Simulation summary

| Crystal | System | Functional | Remark | Lowest-energy charge state with E_F at the CBM of monoclinic HfO2 [e] |
|---|---|---|---|---|
| O vacancy near the interface between monoclinic HfO2(001) and amorphous SiO2, HfO2 on top | 0.7 Å from interface 1 in m-HfO2 | r²SCAN | one site in one model; shallow levels aren't counted; the defect moves or rebonds away from this site; its rebonding leaves an atom further out short of a bond | -2 |